Simulation summary

ordered HfGa$_{0.5}$Al$_{0.5}$ (Cmmm) ((010)-plane biaxial strain: +1%) was studied in PET-OMAD-S (machine-learned potential), where its energy relative to the unstrained cell equals 2.515 meV/atom and its mean in-plane stress, positive in tension equals 1.916 GPa. Within PBE+D3, a freestanding sheet of arsenic(III) selenide (biaxial in-plane strain ε = +1.6%) is found to have an energy relative to the unstrained cell of 1.797 meV/atom and a mean in-plane stress, positive in tension of 0.435 N/m. Within CHGNet 0.3.0 (machine-learned potential), BaSrHfTiO$_6$ (P4/nmm) (ε$_{biax}$ = -2.25% in the (001) plane, all other strains zero) is found to have an energy relative to the unstrained cell of 17.88 meV/atom and a mean in-plane stress, positive in tension of -9.935 GPa. MnFeTi$_4$O$_8$ (F$\bar{4}$3m) ((001)-plane biaxial strain: -2%) was studied in SevenNet-0 (machine-learned potential), where its energy relative to the unstrained cell equals 3.040 meV/atom and its mean in-plane stress, positive in tension equals -2.248 GPa.